Calculated properties

compound; space group; case; functional; remark; result
cubic AlLiK2F6; #225; -; r²SCAN; -; "root-mean-square displacement of K along one axis at 0 K 0.055 Å; root-mean-square displacement of Li along one axis at 0 K 0.097 Å; root-mean-square displacement of Al along one axis at 0 K 0.045 Å; root-mean-square displacement of F along one axis at 0 K 0.062 Å"
Ba2InSbO6; Fm-3m; -; r²SCAN; -; "wavenumber of the most intense infrared band 624 cm⁻¹; maximum IR mode intensity 3158 km/mol; ΣI_IR 7706 km/mol; highest polar longitudinal optical phonon frequency 715 cm⁻¹"
Lu3TaO7; C2221; electrons; HSE06 with spin–orbit coupling; -; "600 K Seebeck coefficient when doped to 1e+18 carriers per cubic centimeter -718 μV/K; 600 K Seebeck coefficient when doped to 1e+19 carriers per cubic centimeter -520 μV/K; 600 K Seebeck coefficient when doped to 1e+20 carriers per cubic centimeter -326 μV/K; 600 K Seebeck coefficient when doped to 1e+21 carriers per cubic centimeter -152 μV/K"
Al4SbAs3; P-43m; -; r²SCAN; -; "Al rms vibrational amplitude per axis at 0 K 5.2 pm; Al rms vibrational amplitude per axis at 300 K 9.3 pm; As rms vibrational amplitude per axis at 0 K 4.1 pm; As rms vibrational amplitude per axis at 300 K 8.7 pm; Sb rms vibrational amplitude per axis at 0 K 3.8 pm; Sb rms vibrational amplitude per axis at 300 K 8.8 pm"
Ga2Mg2S5; #164; -; r2SCAN and r2SCAN+rVV10; -; total (electronic + ionic) dielectric constant 9.5
SnTi2CaO6; #38; -; r²SCAN; -; "frequency of the strongest Raman-active phonon 301 cm⁻¹; percentage share of the strongest Raman line in the spectrum's area 11; differential Raman cross section per unit volume of the strongest line 230 ×10⁻⁹ per cm per sr; differential Raman cross section per unit volume summed over all lines 2000 ×10⁻⁹ per cm per sr; average electronic dielectric constant 5.07"
AlPdCa; #57; -; r²SCAN; -; "superconducting critical temperature Tc at μ* = 0.10 0.00 K; superconducting critical temperature Tc at μ* = 0.16 0.00 K"
FeF4; #14; -; r2SCAN+U+rVV10; -; "frequency of the highest phonon mode 827 cm⁻¹; maximum ωLO(Γ) 820 cm⁻¹; phonon band center 316 cm⁻¹; Debye temperature from the mean lattice vibrational frequency 606 K; maximum phonon gap width Δω_max 127 cm⁻¹; zero-point energy (ZPE) 58.8 meV atom⁻¹"
byströmite (MgSb2O6); -; at T = 600 K; r²SCAN; -; "cubic anharmonic force as a percentage of the harmonic force at classical thermal displacements 19; Γ_4ph as a percentage of Γ_total for heat-carrying phonons 6; wave-like tunneling share of κL in percent 4"
BaHgGeSe4; Ama2; -; r2SCAN+rVV10 and r2SCAN; signs depend on the cell's orientation; "piezoelectric matrix element e15 (stress-charge form) -0.16 C/m²; piezoelectric matrix element e24 (stress-charge form) -0.13 C/m²; piezoelectric matrix element e31 (stress-charge form) -0.10 C/m²; piezoelectric matrix element e32 (stress-charge form) -0.18 C/m²; piezoelectric matrix element e33 (stress-charge form) -0.16 C/m²"
CrSbO5; C2/c; at 600 K; r2SCAN+U; -; "κL ∥ a (within one 100 nm grain) 3.3 W/m-K; lattice contribution to the thermal conductivity along b within one grain of size 100 nm 2.8 W/m-K; lattice thermal conductivity along the c axis within a single 100 nm grain 4.2 W/m-K"
Li4(O2)9; P21/c; -; r²SCAN; -; "phonon free energy at 50 K 62 meV atom⁻¹; phonon free energy at 100 K 57 meV atom⁻¹; phonon free energy at 200 K 36 meV atom⁻¹; phonon free energy at 298 K 7 meV atom⁻¹; phonon free energy at 600 K -120 meV atom⁻¹; phonon free energy at 1000 K -343 meV atom⁻¹"